| crystal | space group | case | theory | strain energy E_s [meV atom⁻¹] | uniaxial stress (tension positive) [GPa] |
|---|---|---|---|---|---|
| ordered Hf0.375Ti0.625N | Pmmm | +1.6% uniaxial deformation along [100], cell otherwise fixed | PET-OMAD-S (machine-learned potential) | 4.401 | 8.416 |